V<sub>2</sub>RuBaO<sub>8</sub> [P-3m1], Sn on the vanadium site (Sn<sub>V</sub>), substituted fraction x = 1/6 by DFT (PBEsol) => electronic DOS in a window of about ±0.4 eV centered on the Fermi energy 0.265 states/eV per atom, near-E<sub>F</sub> spin polarization -69.20 %, total magnetic moment per cell 7 μB, maximum local spin moment 1.239 μB
Nb3AsTe3 [P63/m] by MGGAC => electronic DOS in a window of about ±0.4 eV centered on the Fermi energy 0.407 states/eV per atom
Au<sub>4</sub>Pd<sub>4</sub>Ba<sub>3</sub> [I-42m], neutral Pd vacancy (V<sub>Pd</sub>), periodic cell with 33 atoms by v2-sregTM (remark: doubtful: the average over energy may be far from the value at the Fermi level itself, and can even change the other way) => electronic DOS in a window of about ±0.4 eV centered on the Fermi energy 0.237 states/eV per atom
Sn2Ge3 [I41], neutral Ge vacancy (next to 2 Ge and 2 Sn), 30-atom cell by DFT (PBEsol) => electronic DOS in a window of about ±0.4 eV centered on the Fermi energy 0.227 states/eV per atom
Ga<sub>2</sub>InY<sub>5</sub> [Fmmm] by hybrid DFT (HSE06) => electronic DOS in a window of about ±0.4 eV centered on the Fermi energy 0.635 states/eV per atom
Sc3Rh2Cu [P2/m] by SOGGA => electronic DOS in a window of about ±0.4 eV centered on the Fermi energy 0.606 states/eV per atom
PdSe<sub>2</sub> [Pa-3], Be on the Pd site (Be<sub>Pd</sub>), substituted fraction x = 1/16 by r²SCAN+SOC => electronic DOS in a window of about ±0.4 eV centered on the Fermi energy 0.545 states/eV per atom
Zn<sub>3</sub>Ca<sub>5</sub> [Fmmm], Ni on the Zn site (Ni<sub>Zn</sub>) (8-fold site), substituted fraction x = 1/12 by hybrid DFT (HSE06) => electronic DOS in a window of about ±0.4 eV centered on the Fermi energy 0.641 states/eV per atom
Al<sub>2</sub>B<sub>4</sub>SbAs<sub>5</sub> [Cm] by vdW-DF-C09 => electronic DOS in a window of about ±0.4 eV centered on the Fermi energy 0.158 states/eV per atom
Chevrel-phase Mo<sub>6</sub>NaSe<sub>8</sub>, neutral Mo vacancy (V<sub>Mo</sub>), periodic cell with 30 atoms by hybrid DFT (HSE06) (remark: doubtful: the average over energy may be far from the value at the Fermi level itself, and can even change the other way) => electronic DOS in a window of about ±0.4 eV centered on the Fermi energy 0.267 states/eV per atom
Ni<sub>4</sub>Pt<sub>5</sub>Co<sub>4</sub> [P-1], Fe on the Co site (Fe<sub>Co</sub>), substituted fraction x = 1/8 by SOGGA11 => electronic DOS in a window of about ±0.4 eV centered on the Fermi energy 1.250 states/eV per atom, near-E<sub>F</sub> spin polarization -48.59 %, total magnetic moment per cell 23.61 μB, maximum local spin moment 2.807 μB
rock-salt InSe [Fm-3m], Be substituting for In, 1 in 16 by DFT (PBEsol) => electronic DOS in a window of about ±0.4 eV centered on the Fermi energy 0.407 states/eV per atom
ZnIrBa<sub>2</sub>N [P4/mmm] by AM05 => electronic DOS in a window of about ±0.4 eV centered on the Fermi energy 0.526 states/eV per atom
ZrScP<sub>2</sub> [P4/mmm], Sb on the P site (Sb<sub>P</sub>) (next to 2 Sc and 4 Zr), substituted fraction x = 1/16 by HISS => electronic DOS in a window of about ±0.4 eV centered on the Fermi energy 0.246 states/eV per atom
HfMoSn₂Se₈ [C2/m, No. 12] by DFT (PBEsol) (remark: not the ground state) => electronic DOS in a window of about ±0.4 eV centered on the Fermi energy 0.503 states/eV per atom, maximum local spin moment 0.000 μB
Cu<sub>2</sub>Ti [Cmcm], (100) facet, film thickness 7.9 Å by hybrid DFT (HSE06) => electronic DOS in a window of about ±0.4 eV centered on the Fermi energy 0.798 states/eV per atom